DFT results

Formula & System & Theory & Remark & O 1s XPS binding energy shift (initial-state approximation) referenced to the mean of all O sites in the defect-free film [eV] & ΔE$_{B}$(O 1s, initial state) with respect to the same site in the defect-free cell [eV] \\
\hline
amorphous InGaZnO4 of low density (5.53 g/cm³) & O atom (bonded to 2 In and 1 Ga; 3.41 Å from the defect) at interstitial H (charge +1; as a hydroxyl; nearest metals Zn at 2.6 Å, In at 2.7 Å, In at 2.8 Å, Ga at 3.2 Å and Ga at 3.2 Å) & r²SCAN & not checked against measurements; a learned potential made the glass; includes a lasting rearrangement of the glass; without the cell's charged background, about 0.2 eV higher per unit of positive charge; with the core hole its sign may differ & 0.14 & 0.05 \\